At the PBE+U level, strontium lanthanum vanadium oxide (Sr3LaVO6) (C2/c) shows a lattice parameter a of 9.739 Å, a unit-cell edge length b of 9.917 Å, a cell length c of 7.002 Å and an angle between the a and c axes of the conventional cell of 91.90 °.

According to PBEsol, Ga2CO (P3m1) has an atomic volume of 12.3 Å³/atom.